ωB97M(2) with measured sublimation enthalpies gives the reaction Ru(tmm)(CO)3(g) + 2 N2H4(g) → Ru(s) + 4 HCN(g) + 3 CO(g) + 5 H2(g) (tmm: trimethylenemethane) (remark: the same calculation in ωB97M-V missed its lab check) a ΔH(298 K) of reaction of 4.66 eV.
ωB97M(2) with measured sublimation enthalpies predicts that the reaction Mo(acac)3(g) + 15/2 CH3CH(CH3)OH(g) → Mo(s) + 15/2 CH3C(CH3)O(g) + 2 CH3CHO(g) + 4 CO(g) + 7 CH4(g) (acac: acetylacetonate) (remark: the same calculation in ωB97M-V missed its lab check) has a ΔH(298 K) of reaction of 3.32 eV.